rev-vdW-DF2 gives the band of the antisymmetric deformation of CH3 bonded to Si (6 modes per cell) at the reacting site before the step O-SiMe3* + SiH(NMe2)3 → O-SiH(NMe2)2* + SiMe3(NMe2) (earlier: SiMe3(NMe2) binds at O-H and loses NMe2 as HNMe2) on α-cristobalite SiO2(101) with 4.9 single silanols per nm² (1.6 nm² cell) (remark: not checked against measurements) an out-of-plane IR intensity per cell of 8.1 km/mol.
hybrid DFT (HSE06) gives interstitial O near the interface of SiO2 on Si0.5Ge0.5(001) strained to Si (d = 3.7 Å into a-SiO2 (interface 2), coordination 1 O + 1 Si for charge 0 and 2 Si for charge -2) (remark: one site in one model; one charge is only metastable; its depth differs with its charge; this method missed its lab check; includes rebonding) a configuration-coordinate difference ΔQ between the 0 and -1 charge states of 15.3 amu^½ Å.
r²SCAN+rVV10 gives a freestanding (110)-oriented tetragonal HfO2 (P42/nmc) thin film with a thickness of 8 cation layers (Miller indices based on a 3.6 × 3.6 × 5.2 Å unit cell, relaxed in-plane lattice constants, areas taken before relaxation, unpassivated) (remark: not checked against measurements; the k-mesh can miss a band edge) an E_vac − E_CBM(bulk) at the surface with the higher vacuum level of 3.24 eV and an electron affinity from the bulk CBM at the surface with the lower vacuum level of 3.15 eV.
DFT (r2SCAN) gives Si diffusion along the Σ13 symmetric tilt grain boundary of bcc Mo with boundary plane (510) and tilt axis [001] (remark: this method missed its lab check) a segregation energy from the Mo lattice interior, most stable bulk site as reference (negative = stable segregation) of -1.05 eV.
ωB97M-V//ωB97X-D3(BJ) predicts that the vapor-phase ligand metathesis of InF3 with SiH2I2 giving InF2I and SiH2FI (remark: not checked against measurements) has a Δ_rH(298 K) of -150.6 kJ/mol, a ΔG of reaction at 100 °C and 1 bar of -154.9 kJ/mol, a ΔG of reaction at 200 °C and 1 bar of -156.0 kJ/mol, a ΔG of reaction at 300 °C and 1 bar of -157.1 kJ/mol and a ΔG of reaction at 400 °C and 1 bar of -158.1 kJ/mol.
dielectric-dependent r²SCAN hybrid on r²SCAN geometries predicts that chlorine replacing carbon at the silicon-core 30° Shockley partial basal dislocation in SiC (P63mc, #186) (4H polytype, Burgers vector 1/3⟨1-100⟩, line along ⟨11-20⟩, glide plane (0001), core structure: glide set, with its core atoms paired along the line, one defect per 12.3 Å of line) (remark: the same calculation in r2SCAN missed its lab check in Si) has a binding energy to the dislocation in charge state +3 (positive = attractive) of 1.01 eV.
harmonic transition-state theory on RPBE//rev-vdW-DF2 gives the reaction RuCp2* → Ru(Cp)* + (Cp)* on Ru(10-15) precovered with 11.8 H per nm² (1.69 nm² cell) (remark: may be too fast, as any rise to the separated fragments isn't counted) a base-10 logarithm of the reaction probability per incident gas molecule at 300 °C, if not blocked by the layer of -10.2.
PBEsol ΔSCF on r²SCAN+rVV10 geometries predicts that an O atom (bonded to C and Si, and to Al of the surface) of intact adsorbed Si(OEt)4 on amorphous Al2O3 with 7.2 OH per nm² (coverage 0.45 per nm²) (remark: not checked against measurements; one small patch, and a learned potential made the glass; the surface is metastable, as it has a lower form) has an O 1s core-level shift (CLS) referenced to O bonded to C and Si in gas-phase tetraethoxysilane of 0.98 eV.
harmonic transition-state theory on optB88-vdW//rev-vdW-DF2 gives the reaction Al(C2H5)2(Cp)* → Al(C2H5)2* + (Cp)* on Al/Cu-terminated η2-CuAl(001) (axes b < c < a) (remark: the same calculation in rev-vdW-DF2 missed its lab check on barriers; an adsorbate's ring lies on the surface, and has nearly left its metal) a log10(k_1/s⁻¹), forward step, T = 200 °C of 9.8, a log10(k_1/s⁻¹), forward step, T = 300 °C of 10.4 and a log10(k_1/s⁻¹), forward step, T = 400 °C of 10.9.
HSE06 on r²SCAN geometries predicts that an extra Y atom in methyl-doped organosilicate glass (SiCOH) at one CH3 to three Si (Fermi level at the middle of the band gap) (remark: not checked against measurements; the glass is a bond-switching model; a higher charge may be more stable) has a most stable charge state of 1 e.
DFT (r2SCAN) gives Be interstitial at the perfect screw (0°) dislocation in Si (Fd-3m, #227) (Burgers vector 1/2⟨110⟩, line along ⟨110⟩, core structure: glide set, reconstructed with a double period, one defect per 15.4 Å of line) a shortest interatomic distance from Be in the bulk crystal (charge state +1) of 2.29 angstrom, a q_Löwdin(Be), bulk, defect charge +1 of 1.52 e and a Hirshfeld magnetic moment of Be in the bulk in charge state +1 of 0.21 μ_B.
TASK on r²SCAN geometries predicts that GaSb (F-43m) with Se replacing 1.56% of the Sb atoms (2.7×10²⁰ cm⁻³) (periodic dopant array, charge state q = 0, cell fixed to the undoped r2SCAN+rVV10 lattice, no SOC) (remark: the same calculation in HSE06 missed its lab check; the sampled k-points may miss some valleys) has an absorption-edge upshift ΔE (undoped host + jellium, same electron concentration n) of 0.459 eV, an electron optical effective mass (undoped host, same electron concentration, jellium background) of 0.159 m0 and an unscreened ħω_p (undoped host, same electron count, jellium background) of 1.54 eV.
ωB97M-V//r²SCAN+rVV10 predicts that the etch step *GaF + HCl(g) → *GaF-Cl + H (on 1 N), where Cl is shared with Ga (HCl splitting its H-Cl bond) on GaN(0001) with three F for every four top Ga atoms (bonded neighbors of one Ga in the initial state: F (1.77 Å), N (1.95 Å), N (1.97 Å), N (1.97 Å), lateral cell area 1.05 nm²) (remark: not checked against measurements; the polar slab has an unscreened field) has a ΔE_ads before reaction (negative if bound) of -0.17 eV.
LC-ωPBE-D3(BJ)/SMD//B3LYP-D4 predicts that acid-mediated (H3O⁺) hydrolytic scission of the Si–O bond in aqueous Si(OH)3-OTi(OH)3 (a molecular model of titanium silicate) (3 additional explicit water molecules, 1 M etchant, associative mechanism) (remark: this method missed its lab check; the metal has fewer neighbors than in many solids, so may react far more easily than its film; the metal may hold too few waters; forms with a further bridge, which can be much lower, were left out) has a Δ‡G at 25 °C (greatest increase from the reactants or any preceding local minimum) of 51.3 kJ/mol and a log10 k (Eyring, per bond, k in s⁻¹, 25 °C, 1 M etchant) of 3.8.
DD-PBE0 gives O interstitial in amorphous In-Ga-Zn-O (In:Ga:Zn = 1:3:2) (at a site where it rests at charge 0 as a peroxide ion, with O bonded to Ga at 1.94 Å, Ga at 2.12 Å, and O bonded to Zn at 2.02 Å, Ga at 2.16 Å, Zn at 2.19 Å) (remark: a learned potential made the glass; not checked against measurements, and a related check on crystals missed; a single hole may be bound too weakly; one site in one model; a lower form of another sort isn't counted) a correlation energy U of -0.60 eV.
PBEsol on r²SCAN+rVV10 geometries predicts that a shorted capacitor of polar (Pca21) Hf0.5Zr0.5O2 (111) between Ru(0001) electrodes (6 cation planes thick, ordered alloy, hcp Ru strained to fit the film, abrupt single-domain model, polarization counted from cubic fluorite, with Mo in place of the metal of the electrode's first plane at its top interface) (remark: not checked against measurements) has a difference in average electron barrier height of the two interfaces (polarization up minus down) of -0.07 eV and an energy per unit area for upward polarization relative to downward of 0.07 J/m².
DFT (r2SCAN) gives a pair made of Si on the Hf site and a P dopant on a Si site in HfSiO4 (I41/amd, #141) (charge +1, Cs symmetry, atom: the defect's P, with 4 O as neighbours) (remark: the structure may be metastable in r2SCAN) a highest local vibrational mode (LVM) frequency with only this atom allowed to move of 805 1/cm, a middle principal Einstein frequency of the atom with the rest of the lattice held fixed of 776 1/cm and an Einstein wavenumber along the softest principal axis (all other atoms fixed) of 658 1/cm.
HSE06 on r²SCAN geometries gives the O atom (of those within 4 Å) whose 1s level changes most at interstitial H (charge -1) in amorphous InGaZnO4 (cooled at 3 K/ps) (remark: such values missed their lab check; a learned potential made the glass; most sites include a lasting rearrangement of the glass; most sites probably have a lower form) a mean abs(C_Q) of ¹⁷O over 31 sites of 4.01 MHz, an unsigned ¹⁷O QCC (C_Q), min. over 31 sites of 2.10 MHz, an upper end of the range of ¹⁷O C_Q magnitudes across 31 sites of 6.24 MHz and a SD (1σ) of abs(C_Q) for ¹⁷O over 31 sites of 1.16 MHz.
HISS gives an O vacancy near the interface of amorphous La2O3 on amorphous SiO2 (1.8 Å into the amorphous La2O3 from interface 1, at a site bonded to 4 La, Fermi level at the VBM of amorphous La2O3, against O2 molecules) (remark: one site in one model; a nearby site is lower; a lower state of another sort isn't counted; not checked against measurements) a defect formation energy in charge state +1 of 1.96 eV.
DFT (r2SCAN) predicts that an O atom (bonded to 3 Ga; 2.02 Å from the defect) at an O vacancy (charge 0; the missing O was bonded to 3 Ga; nearest metals Ga at 1.5 Å, Ga at 1.6 Å, Ga at 2.1 Å, Ga at 3.3 Å and Ga at 3.4 Å) in amorphous In-Ga oxide (In:Ga = 1:5) (remark: such values missed their lab check; a learned potential made the glass) has a ¹⁷O C_Q of -6.48 MHz and a quadrupolar asymmetry parameter η_Q of 0.68.
rev-vdW-DF2 predicts that BH2 adsorbed on the Rh(211) surface precovered with 10.3 × 10^14 B atoms/cm² (slab area 1.07 × 10⁻¹⁴ cm² per cell) has a shortest B-Rh distance (adsorbate B, surface Rh) of 2.14 angstrom, a shortest H-Rh distance (adsorbate H, surface Rh) of 1.69 angstrom and a r_max(B–H), adsorbate-internal bonds of 1.39 angstrom.
transition-state theory with Eckart tunneling on PBE0-D3(BJ)//ωB97X-D3(BJ) predicts that the gas-phase oxidative addition Pt(CH3)2(cod) + HBr → PtH(CH3)2(cod)Br (cod: 1,5-cyclooctadiene) (remark: the same calculation in ωB97M-V missed its lab check on rates; may be far slower at low pressure) has a log₁₀[k_∞(100 °C)/(cm³ molec⁻¹ s⁻¹)] of -22.5, a log₁₀[k_∞(200 °C)/(cm³ molec⁻¹ s⁻¹)] of -20.6, a log₁₀[k_∞(300 °C)/(cm³ molec⁻¹ s⁻¹)] of -19.4 and a log₁₀[k_∞(400 °C)/(cm³ molec⁻¹ s⁻¹)] of -18.5.
r²SCAN+rVV10 gives a shorted capacitor of tetragonal (P4mm) PbZr0.5Ti0.5O3 (001) between Co-ended CoAl(001) electrodes (16 cation planes thick, ending in (Zr,Ti)O2 below and PbO above, ordered alloy, CsCl-type CoAl strained to fit the film, abrupt single-domain model, polarized away from the top interface, at the interface that the polarization points toward) (remark: not checked against measurements) an areal density of Ti(film)–Al(electrode) contacts of 3.1 per nm², a closest Ti(film)···Al(electrode) contact of 3.02 angstrom and a ⟨d⟩ of Ti(film)–Al(electrode) contacts of 3.02 angstrom.
DD-PBE0 predicts that an O vacancy in amorphous In-Hf oxide (In:Hf = 5:1) (Fermi level at the conduction band minimum, against ½O2) (remark: a learned potential made the glass; not checked against measurements; some of its traps are shallow in r2SCAN, and may ionise in a larger cell) has a formation energy standard deviation among defect sites, charge 0 of 0.48 eV.
RPBE gives Al diffusion along the coincidence interface of Mo(110) with Ta-terminated WC-type TaN(0001) (matched at 15:14 surface cells, rotated by 0.4°, TaN strained by 1.4% and -0.7%) (remark: the same calculation in r2SCAN missed its lab check; an idealized interface) a Q = E_f + E_m along [-111] (E_f = 0 if no defect must form) of 4.26 eV, a Q = E_f + E_m along [1-12] (E_f = 0 if no defect must form) of 3.95 eV, a minimum activation energy over directions, referenced to bulk diffusion of -0.04 eV and an activation energy of the triple product sδD_gb minus that of bulk diffusion (easiest direction) of -0.18 eV.
r²SCAN+rVV10 predicts that SnS2 (P-3m1, #164) (1T phase, [2-1-10] uniaxial tensile loading, remaining stresses relaxed to zero) (remark: past the first instability in r2SCAN+rVV10) has a transverse strain along [01-10] at 17.5% tensile strain of -4.1 %, a transverse strain along [01-10] at 20% tensile strain of -4.7 %, a transverse strain along [01-10] at 22.5% tensile strain of -5.1 %, a transverse strain along [01-10] at 25% tensile strain of -5.5 %, a transverse strain along [01-10] at 27.5% tensile strain of -5.9 % and a transverse strain along [01-10] at 30% tensile strain of -6.2 %.
r²SCAN+rVV10 on r²SCAN geometries gives cleavage fracture on (100) planes in VAl3 (I4/mmm, #139) (D022, cut plane spacing 1.87 Å, mixed V+Al termination on both fracture surfaces) (remark: not checked against measurements; r2SCAN probably overstates the clean faces' magnetism) a relaxed work of separation W_sep in the 1×1 surface cell (both surfaces combined) of 4.41 J/m², an unrelaxed cleavage energy (total for both faces) of 4.48 J/m² and a critical stress σ_c for rigid cleavage, estimated at the r²SCAN peak-stress opening of 29.6 GPa.
r²SCAN-D4//rev-vdW-DF2 predicts that solid Pd(C8H11O2)2 (C8H11O2 has SMILES CC(=O)C1=C([O-])CCCC1) (molecular crystal, space group Pbca, 4 formula units per primitive cell) (remark: the same calculation in rev-vdW-DF2 missed its lab check on differences between like compounds) has a Δ_subH at 298 K of 152.6 kJ/mol.
r²SCAN+rVV10 predicts that Zr(NEtMe)4 adsorbed on hydroxylated rutile SnO2(110), with 4.7 terminal OH and 4.7 bridging OH per nm² (molecularly adsorbed at 0.58 per nm²) (remark: not checked against measurements; the gap nearly closes, so it's sensitive to the cell and method; depends on the slab's thickness; at best metastable, as a reacted form is lower in r2SCAN+rVV10) has an adsorption energy E_ads (negative = exothermic) of -1.10 eV.
DD-RSH-CAM gives a P dopant on a Ca site in alpha-CaF2 (remark: the host's gap may be too wide) a donor ionization energy (+1/0) of 4.32 eV.
r²SCAN on r²SCAN+rVV10 geometries predicts that intact adsorbed SiH3(NiPr2) on clean β-Si3N4(0001) surface (coverage 0.67 × 10¹⁴ cm⁻²) (remark: the surface is metastable, as it has a lower form; at best metastable, as a reacted form is lower) has a ΔE_vac relative to the adsorbate-free surface of -1.47 eV.
harmonic transition-state theory on optB88-vdW//rev-vdW-DF2 predicts that SiH2I2* → SiH2I* + I* on Cl-precovered, Si-terminated CoSi2(111) (9.0 Cl/nm²) (slab area 1.12 × 10⁻¹⁴ cm² per cell) (remark: the same calculation in rev-vdW-DF2 missed its lab check on clean surfaces' barriers; the surface itself rearranges; may include a further rebuilding of the surface; only an estimate, as no saddle converged) has a log10(k_1/s⁻¹), forward step, T = 200 °C of -14.8, a log10(k_1/s⁻¹), forward step, T = 300 °C of -9.8, a log10(k_1/s⁻¹), forward step, T = 400 °C of -6.3 and a base-10 logarithm of the reaction probability per incident gas molecule at 300 °C, if not blocked by the layer of -22.4.